{"compound": "Bi2Th5S13", "space_group": "R-3m", "method": "HSE06", "theoretical band gap [eV]": 1.31}
{"compound": "MoCrAl₂O₆", "space_group": "#146", "method": "r²SCAN+U", "largest atomic moment [μB]": 2.33, "magnetisation [T]": 0.00, "lead of parallel spins over the best other order [meV per magnetic atom]": -108}
{"compound": "Ag5SbS4Cl2", "space_group": "Amm2", "method": "HSE06", "theoretical least direct gap [eV]": 1.74}
{"compound": "LiHF2", "space_group": "R-3m", "method": "HSE06", "theoretical least direct gap [eV]": 10.58, "density [g/cm³]": 2.24, "energy above competing phases [meV/atom]": -21, "expt.": "density = 2.22 g/cm³"}